DFT results

formula, symmetry, case, theory, result
ordered SnS1.5Se0.5, Ima2, -3% isotropic strain within the (001) plane, DFT (PBEsol), "energy relative to the unstrained cell 12.18 meV/atom; mean in-plane stress, positive in tension -2.801 GPa"
Ba2AuSb, Amm2, -, PET-OMat-S (machine-learned potential), lowest optical phonon at the zone centre (negative if imaginary) 30.83 cm⁻¹